We ran revPBE+D3(BJ) on In2GaSbAs2 (11-20) (P3m1, no. 156) (4.4 Å thick film) and found that its electron affinity is 3.58 eV. We ran HSE06@PBE on GeSiS2O2 (C2) and found that its calculated energy band gap is 3.90 eV.